First-principles data

polar Pca2₁ phase of HfO2 with 3.12 cat.% Mg and 6.25 cat.% Nb, no applied stress, one quasirandom Hf29Nb2MgO64 supercell, single-domain homogeneous reversal by way of the T phase (P4_2/nmc) by PBEsol (remark: the same calculation in r2SCAN+rVV10 missed its lab check; real films switch at far lower fields) => ideal coercive field from the steepest point of the switching energy profile, forward 14.8 MV/cm, intrinsic coercive field for backward switching, from the steepest slope of the energy path 16.1 MV/cm